Computed values

crystal & system & method & remark & d_min(Al_ads–O_surf) [Å] & maximum Al–O bond distance to the substrate [Å] & bond length from adsorbate Al to surface Al [Å] & vertical distance above the highest heavy atom of the adsorbate-free surface [Å] \\
\hline
hydroxylated α-Al₂O₃(0001) slab carrying 15.3 bridging OH groups per square nanometer of surface & Al atom (bonded to 3 O and Al of the surface) of the adsorbed product of the step O-H* + (O)2AlCl* → (O)3Al* + HCl (earlier: AlCl3 monomer binds at O-H and loses Cl as HCl, then the grafted group loses Cl as HCl to another O-H), adsorbate coverage of 0.73 per nm² & r2SCAN+rVV10 & the product may have lower forms & 1.73 & 1.74 & 2.68 & -0.5 \\